Calculated properties

Compound & Symmetry & Theory & Result \\
\hline
EuPSe3 & P21/c & r2SCAN+rVV10 & mean on-site force constant Φii of Eu 63 N/m; mean on-site force constant Φii of P 294 N/m; mean on-site force constant Φii of Se 114 N/m \\
C9H7NO4Zn & C2/c, #15 & r2SCAN+rVV10 & mean on-site force constant Φii of N 637 N/m; mean on-site force constant Φii of H 227 N/m; mean on-site force constant Φii of Zn 156 N/m; mean on-site force constant Φii of C 806 N/m; mean on-site force constant Φii of O 419 N/m \\
K3Au3As2 & R-3m, #166 & r2SCAN+rVV10 & mean on-site force constant Φii of K 28 N/m; mean on-site force constant Φii of Au 92 N/m; mean on-site force constant Φii of As 123 N/m \\
GdWO4Br & P-1 & r²SCAN & mean on-site force constant Φii of Gd 176 N/m; mean on-site force constant Φii of W 1037 N/m; mean on-site force constant Φii of O 273 N/m; mean on-site force constant Φii of Br 57 N/m \\